Computed values

Ca2NiRuSn4 (Amm2); DFT-r2SCAN; nearest-neighbour bond length d(Ni–Sn): 2.66 angstrom; nearest-neighbour bond length d(Ru–Sn): 2.72 angstrom; nearest-neighbour bond length d(Ca–Ni): 3.03 angstrom; nearest-neighbour bond length d(Ca–Ru): 3.03 angstrom
Sr5In3 (P63/mcm); DFT-r2SCAN; nearest-neighbour bond length d(Sr–In): 3.46 angstrom; minimum Sr–Sr interatomic distance: 3.51 angstrom
BiNiNpO6 (P-31c); r²SCAN+U; nearest-neighbour bond length d(Np–O): 2.02 angstrom; nearest-neighbour bond length d(Ni–O): 2.07 angstrom; nearest-neighbour bond length d(Bi–O): 2.36 angstrom
Sc3Si (Pnma); DFT-r2SCAN; nearest-neighbour bond length d(Sc–Si): 2.73 angstrom
C14H10O5 (P-1); r²SCAN+rVV10; nearest-neighbour bond length d(H–O): 0.98 angstrom; nearest-neighbour bond length d(C–H): 1.08 angstrom; nearest-neighbour bond length d(C–O): 1.26 angstrom; minimum C–C interatomic distance: 1.38 angstrom
LiBa3IrO6 (C2/c); DFT-r2SCAN; nearest-neighbour bond length d(Ir–O): 1.93 angstrom; nearest-neighbour bond length d(Li–O): 2.17 angstrom; nearest-neighbour bond length d(Ba–O): 2.61 angstrom
Ni2HfGeO6 (R3); r²SCAN+U; nearest-neighbour bond length d(Ge–O): 1.86 angstrom; nearest-neighbour bond length d(Hf–O): 2.02 angstrom; nearest-neighbour bond length d(Ni–O): 2.03 angstrom
Hf2Ti3P2 (C2/m); DFT-r2SCAN; nearest-neighbour bond length d(Ti–P): 2.49 angstrom; nearest-neighbour bond length d(Hf–P): 2.68 angstrom
Cs2U2Te5 (Cmce); r²SCAN+rVV10; nearest-neighbour bond length d(U–Te): 3.10 angstrom; nearest-neighbour bond length d(Cs–Te): 3.75 angstrom
RhAsTe (Pca21); DFT-r2SCAN; nearest-neighbour bond length d(Rh–As): 2.49 angstrom; nearest-neighbour bond length d(As–Te): 2.62 angstrom
ZrNi6Ge6 (P6/mmm); DFT-r2SCAN; nearest-neighbour bond length d(Ni–Ge): 2.43 angstrom; minimum Ge–Ge interatomic distance: 2.47 angstrom; nearest-neighbour bond length d(Zr–Ge): 2.64 angstrom
TlCu2Br2Cl (Cmcm); r²SCAN+rVV10; nearest-neighbour bond length d(Cu–Br): 2.40 angstrom; nearest-neighbour bond length d(Cu–Cl): 2.44 angstrom; nearest-neighbour bond length d(Tl–Br): 3.36 angstrom